Relaxed structures from a DFT study of Sn at the (20-21)[1-210] symmetric tilt grain boundary in hcp Ru

They can include metastable forms and reference structures, such as a clean host or a free molecule. Learned potentials proposed many of the starting structures, and made any amorphous part.

A periodic cell (Ru131Sn), relaxed in r2SCAN with the first 18 atoms held:
132
Lattice="8.1123 0 0 -4.0562 8.8405 0 0 0 25.0707" pbc="T T T"
Ru 1.352 1.648 0
Ru 4.056 1.648 0
Ru 6.76 1.648 0
Ru -1.352 8.221 0
Ru 1.352 8.221 0
Ru 4.056 8.221 0
Ru -1.352 4.112 1.175
Ru 1.352 4.112 1.175
Ru 4.056 4.112 1.175
Ru -2.704 6.351 1.331
Ru 0 6.351 1.331
Ru 2.704 6.351 1.331
Ru -2.704 6.351 23.74
Ru 0 6.351 23.74
Ru 2.704 6.351 23.74
Ru -1.352 4.112 23.895
Ru 1.352 4.112 23.895
Ru 4.056 4.112 23.895
Ru 1.349 0.003 2.201
Ru 4.054 0.002 2.203
Ru 6.756 0.002 2.203
Ru -0.004 2.245 2.36
Ru 2.707 2.245 2.359
Ru 5.407 2.244 2.361
Ru -0.002 4.714 3.382
Ru 2.704 4.713 3.381
Ru 5.407 4.707 3.379
Ru -1.354 6.993 3.514
Ru 1.352 6.989 3.52
Ru 4.057 6.993 3.514
Ru -0.001 0.611 4.475
Ru 2.7 0.611 4.474
Ru 5.405 0.606 4.472
Ru 1.352 2.865 4.656
Ru 4.057 2.866 4.661
Ru 6.76 2.866 4.66
Ru -1.358 5.356 5.607
Ru 1.348 5.352 5.613
Ru 4.054 5.356 5.607
Ru -2.704 7.606 5.805
Ru 0 7.616 5.786
Ru 2.703 7.616 5.785
Ru 1.348 1.223 6.724
Ru 4.052 1.212 6.727
Ru 6.757 1.212 6.728
Ru -0.023 3.466 6.851
Ru 2.728 3.466 6.851
Ru 5.408 3.47 6.928
Ru -0.031 6.022 7.846
Ru 2.729 6.024 7.846
Ru -2.708 5.991 7.873
Ru -1.358 8.219 8.05
Ru 1.351 8.207 8.073
Ru 4.062 8.219 8.05
Ru -0.035 1.761 9.026
Ru 2.734 1.762 9.026
Ru 5.406 1.827 9.03
Ru -1.419 4.113 9.148
Sn 1.351 4.105 9.104
Ru 4.12 4.112 9.149
Ru -1.348 6.572 10.181
Ru 1.349 6.637 10.208
Ru 4.048 6.572 10.181
Ru -2.706 8.829 10.344
Ru -0.005 8.823 10.357
Ru 2.707 8.822 10.357
Ru 1.347 2.46 11.249
Ru 4.053 2.47 11.217
Ru 6.753 2.471 11.216
Ru -0.011 4.694 11.414
Ru 2.712 4.696 11.412
Ru 5.405 4.724 11.374
Ru -0.008 7.2 12.548
Ru 2.703 7.2 12.549
Ru 0.005 0.605 12.559
Ru 2.696 0.606 12.559
Ru 5.407 0.619 12.553
Ru -2.708 7.177 12.554
Ru -0.012 4.744 13.738
Ru 2.715 4.744 13.737
Ru 5.407 4.731 13.735
Ru 1.348 2.489 13.882
Ru 4.049 2.489 13.877
Ru 6.761 2.489 13.876
Ru 1.351 0 14.759
Ru 4.056 0.001 14.758
Ru 6.759 0.001 14.758
Ru -1.359 6.601 14.928
Ru 1.351 6.603 14.921
Ru 4.06 6.601 14.928
Ru -1.353 4.123 15.941
Ru 1.351 4.129 15.921
Ru 4.054 4.124 15.941
Ru -0.003 1.847 16.072
Ru 2.703 1.847 16.072
Ru 5.406 1.85 16.065
Ru -1.353 8.229 17.036
Ru 1.351 8.23 17.031
Ru 4.055 8.229 17.036
Ru -2.706 5.979 17.208
Ru -0.001 5.978 17.207
Ru 2.7 5.978 17.207
Ru 0.001 3.49 18.166
Ru 2.705 3.49 18.167
Ru 5.409 3.49 18.165
Ru 1.349 1.232 18.352
Ru 4.053 1.231 18.35
Ru 6.758 1.231 18.35
Ru -2.704 7.613 19.276
Ru 0 7.613 19.276
Ru 2.704 7.613 19.276
Ru -1.355 5.354 19.462
Ru 1.349 5.353 19.462
Ru 4.053 5.354 19.462
Ru 1.352 2.864 20.418
Ru 4.055 2.865 20.417
Ru 6.761 2.865 20.417
Ru -0.002 0.614 20.596
Ru 2.703 0.613 20.596
Ru 5.407 0.614 20.596
Ru -1.353 6.994 21.557
Ru 1.351 6.995 21.558
Ru 4.055 6.994 21.557
Ru -0.001 4.714 21.687
Ru 2.703 4.714 21.688
Ru 5.407 4.714 21.687
Ru -0.001 2.247 22.708
Ru 2.703 2.247 22.708
Ru 5.407 2.248 22.707
Ru 1.35 0.004 22.87
Ru 4.054 0.004 22.87
Ru 6.758 0.004 22.87

A slab (Ru131Sn), relaxed in r2SCAN with the first 18 atoms held:
132
Lattice="8.1123 0 0 -4.0562 8.8405 0 0 0 36.81" pbc="T T F"
Ru -2.703 6.355 17.641
Ru 0.001 6.355 17.641
Ru 2.705 6.355 17.641
Ru -1.351 4.115 17.792
Ru 1.353 4.115 17.792
Ru 4.057 4.115 17.792
Ru 1.353 1.653 18.969
Ru 4.057 1.653 18.969
Ru 6.761 1.653 18.969
Ru -1.351 8.226 18.97
Ru 1.353 8.226 18.97
Ru 4.057 8.226 18.97
Ru -1.351 4.113 20.148
Ru 1.353 4.113 20.148
Ru 4.057 4.113 20.148
Ru -2.703 6.352 20.296
Ru 0.001 6.352 20.296
Ru 2.705 6.352 20.296
Ru 0.001 0.594 6.503
Ru 2.705 0.594 6.503
Ru 5.409 0.594 6.503
Ru -2.706 7.222 6.695
Ru -0.001 7.222 6.695
Ru 2.703 7.222 6.695
Ru 0.002 4.712 7.569
Ru 2.706 4.712 7.569
Ru 5.411 4.712 7.569
Ru 1.355 2.491 7.722
Ru 4.06 2.491 7.722
Ru 6.764 2.491 7.722
Ru -2.704 8.823 8.641
Ru 0 8.823 8.641
Ru 2.704 8.823 8.641
Ru -1.353 6.583 8.839
Ru 1.351 6.583 8.839
Ru 4.055 6.583 8.838
Ru -1.351 4.134 9.764
Ru 1.353 4.134 9.764
Ru 4.057 4.134 9.764
Ru 0 1.864 9.947
Ru 2.704 1.864 9.947
Ru 5.409 1.864 9.947
Ru -1.351 8.225 10.925
Ru 1.353 8.225 10.925
Ru 4.057 8.226 10.925
Ru -2.704 5.96 11.106
Ru 0 5.96 11.106
Ru 2.704 5.96 11.106
Ru 0.002 3.488 12.049
Ru 2.706 3.488 12.049
Ru 5.41 3.488 12.049
Ru 1.351 1.234 12.229
Ru 4.055 1.234 12.228
Ru 6.759 1.234 12.229
Ru -2.703 7.612 13.177
Ru 0.001 7.612 13.177
Ru 2.705 7.612 13.177
Ru -1.354 5.351 13.357
Ru 1.35 5.351 13.357
Ru 4.054 5.351 13.357
Ru 1.353 2.866 14.299
Ru 4.057 2.866 14.298
Ru 6.761 2.866 14.299
Ru 0 0.616 14.487
Ru 2.704 0.616 14.487
Ru 5.408 0.616 14.487
Ru -1.352 6.997 15.449
Ru 1.352 6.997 15.449
Ru 4.056 6.998 15.449
Ru 0.001 4.715 15.584
Ru 2.705 4.714 15.584
Ru 5.409 4.714 15.584
Ru 0 2.251 16.598
Ru 2.705 2.251 16.598
Ru 5.408 2.251 16.598
Ru 1.351 0.007 16.763
Ru 4.055 0.007 16.763
Ru 6.759 0.007 16.763
Ru 1.351 0.005 21.172
Ru 4.055 0.005 21.17
Ru 6.759 0.005 21.172
Ru 2.704 2.25 21.343
Ru 5.409 2.25 21.343
Ru 0 2.251 21.343
Ru 0.001 4.719 22.356
Ru 2.704 4.72 22.36
Ru 5.409 4.721 22.36
Ru -1.352 6.996 22.49
Ru 1.353 6.997 22.489
Ru 4.057 6.996 22.491
Ru -0.001 0.611 23.451
Ru 2.705 0.611 23.452
Ru 5.407 0.611 23.453
Ru 1.357 2.865 23.625
Ru 4.058 2.866 23.631
Ru 6.758 2.865 23.625
Ru 4.055 5.345 24.593
Ru -1.353 5.354 24.586
Ru 1.349 5.354 24.585
Ru -2.704 7.605 24.768
Ru 0.001 7.606 24.772
Ru 2.706 7.605 24.768
Ru 1.35 1.232 25.689
Ru 4.055 1.236 25.696
Ru 6.759 1.232 25.689
Ru 0 3.501 25.887
Ru 2.695 3.504 25.894
Ru 5.418 3.504 25.894
Ru -2.698 5.972 26.881
Ru -0.001 5.969 26.881
Ru 2.697 5.971 26.88
Ru -1.355 8.249 27.034
Ru 1.354 8.248 27.035
Ru 4.057 8.249 27.038
Ru -0.001 1.854 27.943
Ru 2.698 1.856 27.97
Ru 5.411 1.855 27.97
Ru -1.343 4.082 28.145
Ru 1.342 4.084 28.143
Ru 4.057 4.088 28.174
Ru -1.36 6.619 29.085
Ru 1.358 6.62 29.087
Ru 4.055 6.607 29.102
Ru -2.7 8.83 29.228
Ru 0.001 8.825 29.23
Ru 2.702 8.83 29.226
Ru 1.297 2.448 30.121
Ru 6.81 2.445 30.122
Ru 4.052 2.461 30.117
Ru 2.781 4.672 30.333
Ru 5.329 4.67 30.335
Sn -0.002 4.847 30.737

A slab (Ru131Sn), relaxed in r2SCAN with the first 18 atoms held:
132
Lattice="8.1123 0 0 -4.0562 8.8405 0 0 0 36.81" pbc="T T F"
Ru -2.703 6.355 17.641
Ru 0.001 6.355 17.641
Ru 2.705 6.355 17.641
Ru -1.351 4.115 17.792
Ru 1.353 4.115 17.792
Ru 4.057 4.115 17.792
Ru 1.353 1.653 18.969
Ru 4.057 1.653 18.969
Ru 6.761 1.653 18.969
Ru -1.351 8.226 18.97
Ru 1.353 8.226 18.97
Ru 4.057 8.226 18.97
Ru -1.351 4.113 20.148
Ru 1.353 4.113 20.148
Ru 4.057 4.113 20.148
Ru -2.703 6.352 20.296
Ru 0.001 6.352 20.296
Ru 2.705 6.352 20.296
Sn -0.002 7.054 6.232
Ru 0.001 0.572 6.495
Ru 2.665 0.644 6.517
Ru 5.447 0.643 6.518
Ru -2.748 7.214 6.684
Ru 2.745 7.215 6.685
Ru 0.002 4.667 7.569
Ru 2.708 4.705 7.577
Ru 5.407 4.703 7.576
Ru 1.348 2.476 7.714
Ru 4.056 2.469 7.715
Ru 6.766 2.476 7.713
Ru 4.056 0.016 8.638
Ru -2.698 8.827 8.648
Ru 2.698 8.826 8.649
Ru 4.055 6.584 8.834
Ru -1.356 6.593 8.861
Ru 1.355 6.593 8.862
Ru -1.353 4.124 9.757
Ru 1.355 4.124 9.758
Ru 4.057 4.131 9.758
Ru 0 1.854 9.948
Ru 2.705 1.865 9.951
Ru 5.408 1.867 9.951
Ru -1.349 8.23 10.929
Ru 1.349 8.23 10.93
Ru 4.058 8.224 10.929
Ru -2.693 5.97 11.096
Ru 0 5.962 11.091
Ru 2.694 5.97 11.095
Ru 2.705 3.497 12.047
Ru 5.41 3.496 12.047
Ru 0.002 3.493 12.053
Ru 1.353 1.237 12.227
Ru 4.055 1.237 12.23
Ru 6.757 1.238 12.227
Ru -2.704 7.612 13.173
Ru 0.001 7.612 13.177
Ru 2.705 7.612 13.173
Ru -1.357 5.351 13.359
Ru 1.353 5.352 13.36
Ru 4.054 5.353 13.354
Ru 1.353 2.866 14.3
Ru 4.057 2.869 14.3
Ru 6.762 2.867 14.299
Ru -0.001 0.615 14.489
Ru 2.704 0.616 14.487
Ru 5.407 0.617 14.487
Ru 4.056 6.996 15.449
Ru -1.352 6.999 15.45
Ru 1.352 6.999 15.45
Ru 0.001 4.716 15.582
Ru 2.702 4.715 15.581
Ru 5.412 4.716 15.582
Ru 0 2.25 16.597
Ru 2.705 2.252 16.598
Ru 5.408 2.251 16.599
Ru 1.351 0.008 16.762
Ru 4.055 0.008 16.763
Ru 6.76 0.008 16.762
Ru 1.351 0.004 21.172
Ru 4.055 0.004 21.172
Ru 6.759 0.004 21.172
Ru 0 2.25 21.343
Ru 2.704 2.249 21.343
Ru 5.408 2.249 21.343
Ru 0.001 4.718 22.356
Ru 2.705 4.718 22.356
Ru 5.409 4.718 22.356
Ru -1.352 6.997 22.492
Ru 1.352 6.997 22.492
Ru 4.056 6.997 22.492
Ru -0.001 0.612 23.452
Ru 2.704 0.612 23.452
Ru 5.408 0.612 23.452
Ru 1.353 2.864 23.626
Ru 4.057 2.864 23.626
Ru 6.761 2.864 23.626
Ru -1.353 5.35 24.587
Ru 1.351 5.35 24.587
Ru 4.055 5.35 24.587
Ru -2.703 7.605 24.768
Ru 0.001 7.605 24.768
Ru 2.706 7.605 24.768
Ru 1.351 1.23 25.696
Ru 4.056 1.23 25.696
Ru 6.76 1.23 25.696
Ru 0 3.495 25.881
Ru 2.705 3.495 25.881
Ru 5.409 3.495 25.881
Ru -2.704 5.972 26.867
Ru 0 5.972 26.867
Ru 2.704 5.972 26.867
Ru -1.351 8.244 27.046
Ru 1.353 8.244 27.046
Ru 4.057 8.244 27.046
Ru -0.001 1.856 27.968
Ru 2.703 1.856 27.968
Ru 5.407 1.856 27.968
Ru -1.352 4.096 28.169
Ru 1.352 4.096 28.17
Ru 4.056 4.095 28.169
Ru -1.348 6.603 29.091
Ru 1.356 6.603 29.091
Ru 4.06 6.603 29.091
Ru -2.702 8.825 29.239
Ru 0.003 8.825 29.239
Ru 2.707 8.825 29.239
Ru 1.35 2.49 30.114
Ru 4.055 2.49 30.114
Ru 6.759 2.49 30.114
Ru 0 4.704 30.306
Ru 2.705 4.704 30.306
Ru 5.409 4.704 30.306

A slab (Ru132Sn), relaxed in r2SCAN with the first 18 atoms held:
133
Lattice="8.1123 0 0 -4.0562 8.8405 0 0 0 36.81" pbc="T T F"
Ru -2.703 6.355 17.641
Ru 0.001 6.355 17.641
Ru 2.705 6.355 17.641
Ru -1.351 4.115 17.792
Ru 1.353 4.115 17.792
Ru 4.057 4.115 17.792
Ru 1.353 1.653 18.969
Ru 4.057 1.653 18.969
Ru 6.761 1.653 18.969
Ru -1.351 8.226 18.97
Ru 1.353 8.226 18.97
Ru 4.057 8.226 18.97
Ru -1.351 4.113 20.148
Ru 1.353 4.113 20.148
Ru 4.057 4.113 20.148
Ru -2.703 6.352 20.296
Ru 0.001 6.352 20.296
Ru 2.705 6.352 20.296
Sn -0.013 3.072 5.381
Ru 0.001 0.584 6.474
Ru 2.713 0.604 6.483
Ru 5.4 0.603 6.483
Ru -2.697 7.232 6.687
Ru 2.693 7.233 6.688
Ru -0.003 7.252 6.695
Ru 0.001 4.733 7.541
Ru 2.718 4.725 7.569
Ru 5.396 4.725 7.568
Ru 1.378 2.488 7.741
Ru 4.058 2.494 7.727
Ru 6.735 2.487 7.744
Ru -2.704 8.836 8.633
Ru 0 8.829 8.642
Ru 2.704 8.836 8.634
Ru -1.355 6.588 8.836
Ru 1.351 6.588 8.837
Ru 4.054 6.589 8.828
Ru -1.354 4.147 9.764
Ru 1.354 4.146 9.762
Ru 4.056 4.146 9.764
Ru 0 1.875 9.942
Ru 2.708 1.87 9.958
Ru 5.404 1.87 9.958
Ru -1.354 8.233 10.927
Ru 1.355 8.233 10.927
Ru 4.056 8.238 10.915
Ru -2.705 5.97 11.106
Ru 0 5.974 11.103
Ru 2.704 5.97 11.106
Ru 0.001 3.497 12.042
Ru 2.704 3.495 12.052
Ru 5.411 3.495 12.052
Ru 1.351 1.24 12.232
Ru 4.054 1.242 12.225
Ru 6.759 1.24 12.232
Ru -2.704 7.619 13.177
Ru 0.001 7.622 13.173
Ru 2.706 7.62 13.177
Ru -1.354 5.358 13.357
Ru 1.349 5.358 13.357
Ru 4.053 5.356 13.355
Ru 1.352 2.871 14.299
Ru 4.057 2.871 14.296
Ru 6.761 2.871 14.299
Ru 0 0.62 14.489
Ru 2.702 0.62 14.489
Ru 5.409 0.62 14.489
Ru -1.353 7.001 15.45
Ru 1.352 7.001 15.45
Ru 4.056 7.001 15.45
Ru 0 4.717 15.584
Ru 2.704 4.718 15.583
Ru 5.409 4.718 15.583
Ru 0.001 2.253 16.599
Ru 2.704 2.253 16.599
Ru 5.409 2.253 16.599
Ru 1.351 0.009 16.763
Ru 4.055 0.01 16.762
Ru 6.759 0.009 16.763
Ru 1.351 0.005 21.171
Ru 4.055 0.005 21.171
Ru 6.759 0.005 21.171
Ru 0 2.249 21.342
Ru 2.704 2.249 21.342
Ru 5.408 2.249 21.342
Ru 0.001 4.718 22.356
Ru 2.705 4.718 22.356
Ru 5.409 4.718 22.356
Ru -1.352 6.998 22.491
Ru 1.352 6.998 22.491
Ru 4.056 6.998 22.491
Ru 0 0.612 23.451
Ru 2.704 0.612 23.451
Ru 5.408 0.612 23.451
Ru 1.353 2.865 23.625
Ru 4.057 2.865 23.625
Ru 6.762 2.865 23.625
Ru -1.353 5.351 24.586
Ru 1.351 5.351 24.586
Ru 4.055 5.351 24.586
Ru -2.703 7.605 24.767
Ru 0.002 7.605 24.767
Ru 2.706 7.605 24.767
Ru 1.352 1.231 25.695
Ru 4.056 1.231 25.695
Ru 6.76 1.231 25.695
Ru 0.001 3.495 25.879
Ru 2.705 3.496 25.88
Ru 5.409 3.496 25.88
Ru -2.704 5.972 26.866
Ru 0.001 5.972 26.866
Ru 2.705 5.972 26.866
Ru -1.351 8.244 27.044
Ru 1.353 8.244 27.044
Ru 4.057 8.244 27.044
Ru -0.001 1.856 27.967
Ru 2.703 1.856 27.967
Ru 5.407 1.856 27.967
Ru -1.352 4.096 28.167
Ru 1.353 4.096 28.167
Ru 4.056 4.096 28.167
Ru -1.348 6.604 29.09
Ru 1.356 6.604 29.09
Ru 4.06 6.604 29.09
Ru -2.701 8.826 29.237
Ru 0.003 8.826 29.237
Ru 2.707 8.826 29.237
Ru 1.351 2.491 30.112
Ru 4.055 2.491 30.112
Ru 6.759 2.491 30.112
Ru 0.001 4.704 30.304
Ru 2.705 4.704 30.304
Ru 5.409 4.704 30.304
